First-principles data

1. Al-for-Co substitution at the fluorite CoSi2 Σ3 (112)[1-10] STGB, Γ = 1/1.04 atoms/nm²: RPBE (remark: not checked against measurements) impurity segregation energy at the most favourable site with respect to a substitutional lattice site in bulk CoSi2 (negative = exothermic) -0.56 eV